Simulation summary

hydroxylated wurtzite ZnO(10-10), with 3.0 terminal OH, 3.0 bridging OH and 3.0 H2O per nm², Al atom (in C4H10AlO; bonded to O and C, and to 2 O of the surface) of the adsorbed product of the step O-H* + AlMe2(OiPr) → O-AlMe(OiPr)* + CH4, coverage 0.75 per nm²
functional: r2SCAN+rVV10
remark: the product may have lower forms
bond length d(Al-O): 1.76 angstrom
bond length d(Al-C): 1.95 angstrom
length of the shortest bond from aluminum to surface oxygen: 1.79 angstrom
max. Al-O bond length (adsorbate-substrate): 1.81 angstrom
z coordinate relative to the highest non-hydrogen atom of the slab without adsorbate: 1.1 angstrom